Calculated properties

Within PET-OMat-S (machine-learned potential), CsAu2Cl3 (Cmcm, #63) (remark: without LO-TO splitting) is found to have a highest zone-center phonon of 289 cm⁻¹.

GaAlP2 (R3m, #160) (-3% isotropic strain within the (0001) plane) was studied in GGA-PBE (remark: doubtful), where its static dielectric constant equals 13.0.

Ta5NbC6 (P-6, #174) (at 1.5 gigapascals) was studied in MACE-MPA-0 (machine-learned potential), where its volume equals 12.2 Å³ per atom.

Within PBE+D4, In2SeS (P-6m2, #187) is found to have a formation energy of -0.53 eV per atom.